Calculated properties

Crystal & Space group & System & Theory & Remark & Result \\
\hline
ZrHfO$_{4}$ & P2$_{1}$, no. 4 & cobalt interstitial, alloy with an ordered atomic arrangement & r2SCAN with HSE06 band edges & a lower state may be missing; a further charge may be stable & maximum stable charge state 3 e; q$_{min}$ (lowest stable charge state) -3 e \\
amorphous In-Ga-Zn oxide (In:Ga:Zn = 10:1:1) & - & O atom (bonded to 3 In; 3.34 Å from the defect) at interstitial H (charge +1; as a hydroxyl; nearest metals In at 2.6 Å, Ga at 2.7 Å, In at 2.7 Å, In at 3.3 Å and In at 3.4 Å) & r²SCAN & not checked against measurements; a learned potential made the glass; includes a lasting rearrangement of the glass; without the cell's charged background, about 0.2 eV higher per unit of positive charge; with the core hole its sign may differ & initial-state chemical shift of the O 1s binding energy from its mean in the defect-free film -0.18 eV; initial-state O 1s core-level shift (CLS) from the same atom's binding energy in the pristine structure -0.02 eV \\
cyclo[CH(CH$_{3}$)CH$_{2}$CH$_{2}$CH$_{2}$CH$_{2}$]* → cyclo[C(CH$_{3}$)CH$_{2}$CH$_{2}$CH$_{2}$CH$_{2}$]* + H* over Si-terminated HfSi(210) in the b < c < a axis setting & - & - & r2SCAN+rVV10//rev-vdW-DF2 & the same calculation in rev-vdW-DF2 missed its lab check & E$_{a}$ from the adsorbed reactant 1.06 eV; apparent activation energy relative to the gas-phase reactant 0.38 eV \\
4-atom Zn cluster adsorbed on Si(111) whose top Si atoms each carry one CH$_{3}$ & - & lowest-energy isomer identified, without surface reaction & r2SCAN+rVV10 & this method missed its lab check; may include a change of the surface itself & adatom detachment energy (one atom, final state an isolated adatom) 0.78 eV \\
OH on I/Mo(110) at an I precoverage of 5.3 atoms/nm² & - & slab area 1.12 × 10⁻¹⁴ cm² per cell & rev-vdW-DF2 & this method missed its lab check on clean surfaces; the layer rearranges into a higher form than its reference, and a lower one may exist & formation energy (reference species: H$_{2}$O(g), H$_{2}$(g)) -0.98 eV; ΔE$_{ads}$ relative to the clean surface (positive = weaker adsorption) 0.43 eV \\
mono-H-terminated Ge(111), one H per top-layer Ge & - & etch step (*Ge)3GeBr + HCl(g) → (*Ge)2GeBrCl + *GeH (HCl breaking the Ge-Ge back bond), periodic surface cell, 1.25 nm² in area & transition-state theory on HSE06-D3(BJ)//r2SCAN+rVV10 & r2SCAN+rVV10 missed its lab check on barriers & log10 r (r in s⁻¹ per free site) from the gas phase at 1 Torr, 25 °C -29.4; log10 r (r in s⁻¹ per free site) from the gas phase at 1 Torr, 250 °C -15.6; log10 r (r in s⁻¹ per free site) from the gas phase at 1 Torr, 600 °C -8.0; lg(k/s⁻¹) at 25 °C, reactant already adsorbed -24.2; lg(k/s⁻¹) at 250 °C, reactant already adsorbed -8.7; lg(k/s⁻¹) at 600 °C, reactant already adsorbed -0.5 \\
amorphous In-Ga-Zn oxide (In:Ga:Zn = 2:1:2) & - & O atom (bonded to 2 In and 2 Zn; 3.04 Å from the defect) at an O vacancy holding one H (charge -1; as H on metal; the missing O was bonded to 1 In, 1 Ga and 1 Zn; nearest metals Ga at 1.5 Å, Zn at 1.9 Å, In at 2.0 Å, Zn at 3.4 Å and Zn at 3.7 Å) & LAK on r2SCAN geometries & such values missed their lab check; a learned potential made the glass; it may ionize in a larger cell; metals trap two of the electrons, and in HSE06 such forms are almost never as stable as charge +1; the sign means little, as η is near 1 & ¹⁷O quadrupole coupling C_Q (eQV_zz/h) 1.98 MHz \\
a bilayer of GaSe-type GaInS2 (S-Ga-In-S from the bottom) on HfSe2 sliding from AbC AccA to AbC BaaB stacking & - & sites lettered from the bottom, anions in capitals, strained to a common lattice & LDA & not checked against measurements & lattice const. 3.667 angstrom; change in the electrostatic potential step (top vacuum minus bottom vacuum) -108.6 mV; switchable 2D sheet polarization (half the size of the change in dipole per area normal to the plane) 0.481 pC/m; sliding barrier height leaving AbC AccA stacking 24.34 meV per unit cell; sliding energy barrier per unit area out of AbC AccA stacking 2.090 meV Å⁻²; per-cell sliding energy barrier out of AbC BaaB stacking 6.86 meV per unit cell \\
diamond (C) & - & substitutional aluminum atom neighboring a substitutional silicon atom, charge-state-specific ground-state geometry & HSE06 & the pair may not be bound & minimum principal component of the elastic dipole tensor, charge state -1, Fermi level at the valence band maximum (positive for expansion) 50.6 eV; middle eigenvalue of the elastic dipole tensor, charge state -1, E$_{F}$ at the valence band maximum (positive for lattice expansion) 59.6 eV; largest elastic dipole eigenvalue at charge -1, Fermi energy at the valence-band maximum (positive if the lattice expands) 59.6 eV \\
bare TiN(100) & - & C atom (in C4H10N; bonded to 3 H and C; one of 2 alike) of the adsorbed product of the step SiH2(NEt2)2 → SiH2(NEt2)* + NEt2*, coverage 0.86 per nm² & RPBE ΔSCF on r2SCAN+rVV10 geometries & not checked against measurements; the program warned about the relaxation's electronic state; the product may have lower forms; the hole is probably overscreened in this small cell & core-level C 1s binding-energy shift (relative to C bonded to 3 H and C in gaseous SiH2(NEt2)2, after adding the adsorbate-free surface's work function) -1.81 eV \\
amorphous Ga$_{2}$O$_{3}$ with one added Zn atom & - & q = +2, E$_{F}$ = E$_{g}$/2 above the VBM, average of the lowest-energy sites of all cells & r²SCAN & not checked against measurements; a learned potential made the glass & E$_{sol}$ (ref. bulk Zn) -2.32 eV; solution energy relative to an isolated Zn atom -3.79 eV \\
amorphous gallium zinc oxide with an atomic Ga:Zn ratio of 5:1 & - & O atom (bonded to 2 Ga and 1 Zn at 1.84 to 1.99 Å), quenched structure 4, no defects & r2SCAN with semicore states & such values missed their lab check; a learned potential made the glass & ¹⁷O quadrupole coupling C_Q (eQV_zz/h) 6.15 MHz \\
CH3Cl adsorbed on Hf/N-terminated HfN(100) & - & - & r2SCAN+rVV10//rev-vdW-DF2 & the same calculation in rev-vdW-DF2 missed its lab check on binding energies & ΔG$_{ads}$ (harmonic approximation, 200 °C, 10 Pa) 0.38 eV; ΔG$_{ads}$ (harmonic approximation, 300 °C, 10 Pa) 0.59 eV; ΔG$_{ads}$ (harmonic approximation, 400 °C, 10 Pa) 0.80 eV \\
Ti substituting for W at the coincidence interface of tetragonal WSi$_{2}$(110) with Si-terminated 3C-SiC(111) & - & solute coverage 1 atom per 0.71 nm², 4:9 coincidence cell, 0.2° rotation, SiC strained -1.7% and -2.5% & PBEsol & the same calculation in r2SCAN missed its lab check; an idealized interface, with no sites tried inside the SiC; includes a transfer of charge that parted faces wouldn't have & Rice-Wang embrittlement energy per solute atom, signed negative for embrittlers and positive for cohesion enhancers, solute ending up on the SiC fracture surface 1.50 eV \\
gaseous MeCpH & - & name: 1-methylcyclopentadiene & G0W0@ωB97X-D3(BJ)//ωB97X-D3(BJ) & - & BE of occupied level 1 (levels counted from the highest, degeneracies grouped) 8.3 eV; BE of occupied level 2 (levels counted from the highest, degeneracies grouped) 10.8 eV; BE of occupied level 3 (levels counted from the highest, degeneracies grouped) 12.1 eV; BE of occupied level 4 (levels counted from the highest, degeneracies grouped) 12.5 eV; BE of occupied level 5 (levels counted from the highest, degeneracies grouped) 12.8 eV; BE of occupied level 6 (levels counted from the highest, degeneracies grouped) 13.6 eV \\
migration of the complex of substitutional Si and a vacancy on Ni sites along the Σ3 (112) symmetric tilt grain boundary about [1$\bar{1}$0] in CsCl-structured NiAl & - & - & r²SCAN & not checked against measurements; the defect's lowest form includes an antisite, and might come apart & defect segregation energy with respect to bulk NiAl (negative = bound) -0.67 eV \\
V_S + 2F defect close to the a-HfO$_{2}$/1L-MoS$_{2}$ interface & - & located in the single layer of MoS$_{2}$, 1.5 Å off interface #1 & HSE06+D3(BJ) & one site in one model; this method missed its lab check & isotropic Mo-95 hyperfine coupling constant of the atom with the largest spin density, charge state -1 55.7 MHz \\
Al$_{3}$GaP$_{4}$ & P$\bar{4}$3m, no. 215 & platinum at the aluminum position, alloy with an ordered atomic arrangement & HSE06 & spin-orbit coupling matters here, and is left out; less sure for a partly filled d or f shell & (+/0) thermodynamic transition level above the valence band edge 0.64 eV; (+/0) thermodynamic transition level below the conduction band edge 1.67 eV; (0/-) thermodynamic transition level above the valence band edge 1.22 eV; (0/-) thermodynamic transition level below the conduction band edge 1.09 eV; (-/2-) thermodynamic transition level above the valence band edge 1.98 eV; (-/2-) thermodynamic transition level below the conduction band edge 0.33 eV \\
monoclinic P21/c HfO$_{2}$ with 6.25% cation-site Ca doping and 3.12% of O sites vacant for charge compensation & - & film constrained in plane to the (001) net of the polar phase, biaxially strained by +2%, own lowest-energy orientation, alloy modeled by one Hf$_{30}$Ca$_{2}$O$_{62}$ SQS & HSE06 on r2SCAN+rVV10 geometries & not checked against measurements & energy relative to the polar orthorhombic Pca2_1 film -75.1 meV per formula unit \\
amorphous multicomponent oxide with In, Ga and Zn cations in a mole ratio of 3:2:1 & - & Zn atom (bonded to 4 O; 3.99 Å from the defect) at an O vacancy holding one H (charge -1; as H on metal; the missing O was bonded to 2 In, 1 Ga and 1 Zn; nearest metals Ga at 1.9 Å, Zn at 2.1 Å, In at 2.2 Å, In at 2.4 Å and In at 3.6 Å) & LAK on r2SCAN geometries & such values missed their lab check; a learned potential made the glass; it may ionize in a larger cell; metals trap two of the electrons, and in HSE06 such forms are almost never as stable as charge +1 & C_Q (e²qQ/h) of ⁶⁷Zn 23.0 MHz \\
amorphous In-Zn oxide (In:Zn = 1:5) & - & O atom (bonded to 2 In and 2 Zn; 2.93 Å from the defect) at an O vacancy (charge 0; the missing O was bonded to 1 In and 3 Zn; nearest metals Zn at 1.3 Å, Zn at 1.5 Å, Zn at 2.1 Å, In at 2.6 Å and In at 3.4 Å) & HSE06 on r2SCAN geometries & such values missed their lab check; a learned potential made the glass; includes a lasting rearrangement of the glass & ¹⁷O quadrupole coupling C_Q (eQV_zz/h) 1.54 MHz \\
amorphous In-Ga oxide (In:Ga = 1:5) & - & O atom (bonded to 1 In and 2 Ga; 1.87 Å from the defect) at interstitial H (charge -1; as a hydroxyl; nearest metals Ga at 2.3 Å, Ga at 2.6 Å, In at 2.7 Å, Ga at 2.8 Å and Ga at 3.1 Å) & r²SCAN & such values missed their lab check; a learned potential made the glass; metals trap two of the electrons, and in HSE06 such forms are almost never as stable as charge +1 & ¹⁷O quadrupole coupling C_Q (eQV_zz/h) 3.66 MHz; EFG tensor asymmetry 0.74 \\
amorphous In2O3 & - & In atom (neighbours O at 2.10, 2.14, 2.18, 2.27, 2.32 and 2.39 Å; nearest metal In at 3.15 Å; 2.4 Å from the defect) at interstitial H (charge +1; as a hydroxyl; nearest metals In at 2.4 Å, In at 2.7 Å, In at 2.8 Å, In at 2.9 Å and In at 3.7 Å) & r²SCAN & not checked against measurements; a learned potential made the glass; without the cell's charged background, about 0.2 eV higher per unit of positive charge; with the core hole its sign may differ & initial-state chemical shift of the In 1s binding energy from its mean in the defect-free film 0.67 eV; initial-state In 1s core-level shift (CLS) from the same atom's binding energy in the pristine structure 0.44 eV \\
Hf$_{0.5}$Zr$_{0.5}$O$_{2}$ + 12.5 at.% Ce (cation basis), orthorhombic Pbca, antipolar & - & film constrained in plane to the (001) net of the polar phase, biaxially strained by -2%, own lowest-energy orientation, alloy modeled by one Hf$_{14}$Zr$_{14}$Ce$_{4}$O$_{64}$ SQS & HSE06 on r2SCAN+rVV10 geometries & not checked against measurements & ΔE$_{HOMO}$ relative to the polar Pca2_1 film, aligned at the anions -0.16 eV; CBM position referenced to the CBM of the polar Pca21 film, using anion alignment -0.15 eV \\